Computed values

crystal, symmetry, case, theory, remark, overall reaction energy per atom removed [eV]
FeCl2(10-14), -, "reaction Fe* + 2 Cl* + TMEDA(g) → Fe vacancy + FeCl2(TMEDA)(g) (TMEDA = tetramethylethylenediamine) at a top Fe atom (originally bonded to 5 Cl), 1.50 nm² cell", rev-vdW-DF2//r²SCAN+rVV10, not checked against measurements; includes a rearrangement of the surface; its electronic state is in doubt; the vacancy's form may be peculiar to r2SCAN+rVV10, -0.53
crystalline PbF2, Fm-3m, etch reaction PbF2(s) + 2 pyridine(g) → PbF2(py)2(g) (py = pyridine), HSE06-D3(BJ)//r²SCAN+rVV10, only r2SCAN+rVV10 has a lab check's verdict, 0.98
MgO(100) at zero adsorbate coverage, -, "reaction Mg* + 2 HCl(g) + N2H4(g) → Mg vacancy holding 2 H + MgCl2(N2H4)(g) at a top Mg atom (originally bonded to 5 O), 1.41 nm² slab cell", ωB97M-V//r²SCAN+rVV10, not checked against measurements, -0.26
α-AlF3(11-20), -, "reaction Al* + 3 F* + 2 NH3(g) → Al vacancy + AlF3(NH3)2(g) at a top Al atom (originally bonded to 5 F), 1.39 nm² cell", r²SCAN+rVV10, not checked against measurements, 1.44
bulk FeF3, R-3c, etch reaction FeF3(s) + HCl(g) → FeF2Cl(g) + HF(g), HSE06-D3(BJ)//r²SCAN+rVV10, only r2SCAN+rVV10 has a lab check's verdict, 2.28
"clean Sc2O3(111), bixbyite (D5_3) structure", -, "reaction Sc* + 3 H(Me2amd)(g) → Sc vacancy holding 3 H + Sc(Me2amd)3(g) (Me2amd = N,N'-dimethylacetamidinate) at a top Sc atom (originally bonded to 5 O), 1.67 nm² slab cell", RPBE//r²SCAN+rVV10, r2SCAN+rVV10 missed its lab check on which materials etch, 1.09
W(s), Im-3m, etch reaction W(s) + 3 CO(g) → W(CO)3(g), rev-vdW-DF2//r²SCAN+rVV10, not checked against measurements, 1.24
fluorinated (-111) facet of m-ZrO2 carrying 18.0 F per square nanometre, -, "reaction Zr* + 4 F* + 4 NH3(g) → Zr vacancy + Zr(NH2)4(g) + 4 HF(g) at a top Zr atom (originally bonded to 6 F; already out on the surface, 6.4 Å from its lattice site), 1.33 nm² supercell with the surface rebuilt", rev-vdW-DF2//r²SCAN+rVV10, "r2SCAN+rVV10 missed its lab check on which materials etch; the surface has many rebuilt forms, and lower ones may exist; the surface is metastable, as it has a lower form", 7.14
LaCl3 (10-10) surface, -, "reaction La* + 3 Cl* + PF3(g) → La vacancy + LaCl3(PF3)(g) at a top La atom (originally bonded to 8 Cl), 1.96 nm² slab cell", rev-vdW-DF2//r²SCAN+rVV10, not checked against measurements, 4.11
crystalline ZnF2, P42/mnm, etch reaction ZnF2(s) + H2O(g) → ZnF(OH)(g) + HF(g), ωB97M-V//r²SCAN+rVV10, only r2SCAN+rVV10 has a lab check's verdict, 3.02
HfF4 (-111) surface, -, "reaction Hf* + 4 F* + H2(g) → Hf vacancy + HfHF3(g) + HF(g) at a top Hf atom (originally bonded to 6 F), 1.78 nm² slab cell", rev-vdW-DF2//r²SCAN+rVV10, r2SCAN+rVV10 missed its lab check on which materials etch, 4.43
bulk La2O3, P-3m1, etch reaction 1/2 La2O3(s) + 3 HCl(g) + TMEDA(g) → LaCl3(TMEDA)(g) + 1.5 H2O(g) (TMEDA = tetramethylethylenediamine), r²SCAN+rVV10, -, -1.70
MgF2 (110) surface, -, "reaction Mg* + 2 F* + 2 CH3SH(g) → Mg vacancy + Mg(SCH3)2(g) + 2 HF(g) at a top Mg atom (originally bonded to 5 F), 1.58 nm² slab cell", RPBE//r²SCAN+rVV10, r2SCAN+rVV10 missed its lab check on which materials etch, 5.73
crystalline CuCl2, C2/m, etch reaction CuCl2(s) + CH3COOH(g) → CuCl(CH3COO)(g) + HCl(g), HSE06-D3(BJ)//r²SCAN+rVV10, only r2SCAN+rVV10 has a lab check's verdict, 2.09
bulk CaF2, Fm-3m, etch reaction CaF2(s) + TMEDA(g) → CaF2(TMEDA)(g) (TMEDA = tetramethylethylenediamine), rev-vdW-DF2//r²SCAN+rVV10, only r2SCAN+rVV10 has a lab check's verdict, 2.50
crystalline AgCl, Fm-3m, etch reaction AgCl(s) + TMEDA(g) → AgCl(TMEDA)(g) (TMEDA = tetramethylethylenediamine), RPBE//r²SCAN+rVV10, only r2SCAN+rVV10 has a lab check's verdict, 0.00